Br6FLi4V (Cm) / r²SCAN+U+rVV10 / Bader partial charge averaged over Li sites: 0.91 e / Bader partial charge averaged over V sites: 1.65 e / Bader partial charge averaged over Br sites: -0.72 e / Bader partial charge averaged over F sites: -0.94 e